Crystal & Symmetry & Theory & Remark & Result \\
\hline
In3PtAu2 & P4/mmm & PET-OMAD-S (machine-learned potential) & without LO-TO splitting & highest-frequency Γ mode without LO–TO splitting 179 1/cm \\
trigonal TiIrCuAl$_{5}$ & P3m1 & DFT-r2SCAN & - & atomic volume 15 Å3/atom \\
orthorhombic YbRuO$_{3}$ & Pnma & DFT-r2SCAN & - & enthalpy of formation -2.3 eV per atom \\
CuBGeS4 & I-4 & PET-MAD-S 1.6 (machine-learned potential) & - & single-crystal elastic constant C44 53.43 GPa; Poisson's ratio (Voigt–Reuss–Hill average) 0.274; longitudinal wave velocity of the polycrystalline aggregate 5.526 km s⁻¹; isotropic aggregate V$_{S}$ 3.083 km s⁻¹; elastic Debye temperature θ$_{D}$ 390.0 K \\